{"compound": "free-standing (101) slab of tetragonal (P42/nmc) HfO₂ with 6 cation layers", "system": "indexed on a 3.6 × 3.6 × 5.2 Å cell, bare, doped with 1 Nb for Hf and 1 N for O per 45 Å² cell, dopants in the second cation layer", "method": "r²SCAN+rVV10", "remark": "not checked against measurements; the doped film is only metastable", "solution energy (taking up monoclinic NbON and giving off monoclinic HfO2) [eV per Nb]": 0.445, "vacuum-level offset of the doped film minus that of the undoped film (dopant-side face relative to the opposite face) [eV]": 0.00}
{"compound": "Zr–O bond cleavage in Zr(OH)₃-OZr(OH)₃ (a cluster model of ZrO₂) by HF together with H₃O⁺ in aqueous solution", "system": "3 additional explicit water molecules, 1 M preassociated etchant, incoming ligand binds to the metal first", "method": "LC-ωPBE-D3(BJ)/SMD//B3LYP-D4", "remark": "this method missed its lab check; the metal has fewer neighbors than in many solids, so may react far more easily than its film; the metal may hold too few waters; ωB97M-V's barriers on metals are below measured ones; forms with a further bridge, which can be much lower, were left out", "Δ‡G at 25 °C (greatest increase from the reactants or any preceding local minimum) [kJ mol⁻¹]": 49.4, "common logarithm of the transition-state theory (TST) rate per bond per second with 1 molar pre-associated etchant at 25 °C": 4.1}
{"compound": "bare, unpassivated (0001) surface of the α polymorph of Al₂O₃", "system": "surface O atom (bonded to 3 Al, and to O of the adsorbate; 0.2 Å below the adsorbate-free surface's top heavy atom) beside adsorbed atomic O, adsorbate coverage of 0.73 per nm²", "method": "r²SCAN ΔSCF on r²SCAN+rVV10 geometries", "remark": "less sure, as electrons probably drifted into a level that the hole pulls down", "O 1s BE (vs. E_vac of the adsorbate-free surface, one-point calibration to experiment) [eV]": 537.76, "O 1s chemical shift referenced to the substrate's own O 1s line [eV]": 2.42, "O 1s final-state shift vs. the substrate line [eV]": 0.12}
{"compound": "gas-phase reaction BCl2(OH) → BCl(OH) + Cl", "method": "PBE0-D3(BJ)", "R(B-Cl_LG) in the reactant, LG = leaving group [Å]": 1.761, "summed Wiberg-Mayer bond order to the departing ligand": 1.14, "reciprocal of the compliance constant of the bond that breaks [N/m]": 332, "Bader charge of the leaving ligand in the reactant [e]": -0.72, "D_e (frozen fragment geometries) [kJ mol⁻¹]": 504}
{"compound": "a-SiO₂ with a surface OH coverage of 4.1 per nm²", "system": "inhibitor layer of benzotriazole (bound by benzotriazole + OH* → C6H4N3* + H2O), supercell area of 1.45 nm²", "method": "HSE06-D3(BJ)//r²SCAN+rVV10", "remark": "r2SCAN+rVV10 missed its lab check on layers' densities and losses; one patch of a glass that a learned potential made; the slab has a lower form", "reaction energy per additional molecule on increasing the coverage from 0 to 0.7 nm⁻² [eV]": 0.04, "reaction energy per additional molecule on increasing the coverage from 0.7 to 1.4 nm⁻² [eV]": 0.11}
{"compound": "hydrogenated amorphous silicon carbonitride (SiCN:H) with 39% H (modelled as Si36N22C28H54)", "system": "reaction Si-N + HCl → Si-Cl + H-N of one molecule with one Si-N bond, at one 1.77 Å bond picked for a low transition state, with the attacked Si bonded to 2 N and 2 C, and the leaving N to 1 H and 2 Si at angles of 116° and 118° to the bond", "method": "r²SCAN+rVV10", "remark": "this method missed its lab check on reaction energies; the glass is a bond-switching model; the molecule falls apart with no barrier; the attacked bond doesn't fully break", "Δ_rE relative to the infinitely separated molecule and glass, negative if exoergic [eV]": -0.90}
{"compound": "gas-phase dissociation NiF(acac) → NiF + acac", "system": "acac: acetylacetonato", "method": "ωB97M-V//ωB97X-D3(BJ)", "remark": "not checked against measurements", "dissociation energy at 0 K [eV]": 4.19}
{"compound": "encounter complex of IrF₆ and (CH₃)₃CNH₂ in the gas-phase protolysis yielding Ir((CH₃)₃CNH)F₅ and HF", "system": "2S + 1 = 4", "method": "PBE0-D3(BJ)//ωB97X-D3(BJ)", "remark": "not checked against measurements; strong spin-orbit coupling is left out", "enthalpy relative to the separated reactants at 298 K [kJ mol⁻¹]": -98.3}